Nb2MoRu4Ag in P4/mmm, No. 123; r²SCAN; density of electronic states g(E) within roughly 0.2 eV on either side of the Fermi level 0.761 states/eV per atom